Calculated properties

Compound	Symmetry	Case	Method	Remark	Sole stable charge state q [e]
rhombohedral LaAlO₃	-	F_O defect	HSE06 hybrid DFT	shallow levels aren't counted	1
3C-SiC	F4̄3m	C_Si–P_Si center	HSE06 hybrid DFT	shallow levels aren't counted	1
zinc-blende GaAs	F-43m	In on Ga's site next to Te on As's site	HSE06 hybrid DFT	shallow levels aren't counted	1
Si	-	C_Si–Liᵢ center	HSE06 hybrid DFT	shallow levels aren't counted	1